Simulation summary

| formula | symmetry | functional | average volume per atom [Å3/atom] |
|---|---|---|---|
| SrSc2TiS6 | C2/m | r2SCAN+rVV10 | 23.8 |
| ZnNbF6 | P21/c | r²SCAN | 11.2 |